DFT results

Calculations on fcc Rh Σ5 (001) twist grain boundary containing In (one solute per 0.72 nm² of GB, occupying the Rh site that is most compressed) with DFT (r2SCAN) (remark: this method missed its lab check) yield a segregation energy from substitutional solution in bulk rhodium (negative when the solute is bound) of 0.12 eV.